Compound, Symmetry, Case, Method, Result
MnZrO₃, "R3̄, #148", -, SCAN, highest spin magnetic moment among all atomic sites 4.490 μB
LiGd2RuO6, P21/c, -, PBE+U, highest spin magnetic moment among all atomic sites 6.840 μB
Au₂MnF₆, "P4₂/mnm, #136", -, PBE+U, highest spin magnetic moment among all atomic sites 4.150 μB
CsRb₂Fe₃F₉, "P6₃/mmc, #194", -, DFT (r2SCAN), highest spin magnetic moment among all atomic sites 3.680 μB
CsVW2O9, Cccm, -, DFT (r2SCAN), highest spin magnetic moment among all atomic sites 0.000 μB
TiHf₂NbO₈, "P2, #3", +1.5% uniaxial strain parallel to [010], DFT-PBEsol, highest spin magnetic moment among all atomic sites 0.420 μB; E_strain 0.839 meV per atom; σ_uniaxial (tensile > 0) 1.721 GPa
chromium(III) oxide chloride, -, sheet, DFT (r2SCAN), highest spin magnetic moment among all atomic sites 2.446 μB
CoInF₅, "Cmcm, #63", -, PBE+U, highest spin magnetic moment among all atomic sites 2.810 μB